We ran DFT (PBEsol) on NbW4Si10 (I4/mmm) and found that its density is 9.06 g/cc, its E_compound − E_competing phases is 16 meV/atom and its electronic density of states at the Fermi level N(E_F) is 0.16 per eV per atom.
When VS4I (P-1) is calculated with r2SCAN meta-GGA, the density is 3.06 g/cc, the E_compound − E_competing phases is 20 meV/atom, the atomization energy per atom is 3.49 eV per atom and the electronic density of states at the Fermi level N(E_F) is 0.30 per eV per atom.
We ran r2SCAN meta-GGA on Lu8FeGe3O20 (P1) and found that its density is 7.76 g/cc, its E_compound − E_competing phases is 38 meV/atom and its atomization energy per atom is 6.44 eV per atom.
We ran r²SCAN+U+rVV10 on Pb5Hf5O14 (P1) and found that its density is 10.03 g/cc and its E_compound − E_competing phases is 139 meV/atom.